Computed values

| formula | symmetry | case | functional | remark | result |
|---|---|---|---|---|---|
| an extra Sn atom in amorphous Ti37Al27C36 | - | relaxed from the largest voids, mean over sites | DFT (r2SCAN) | a learned potential made the glass | magnetic moment of Sn (at rest) 0.0 μB; distance from Sn to its nearest atom (at rest) 2.58 Å |
| Ti2N | P42/mnm | Sn migration by the interstitial mechanism | DFT (r2SCAN) | - | magnetic moment of Sn (at the transition state) 0.0 μB; relaxation volume (at the transition state) 20.7 Å³; shortest Sn-Ti distance (at the transition state) 2.36 Å; shortest Sn-N distance (at the transition state) 2.61 Å |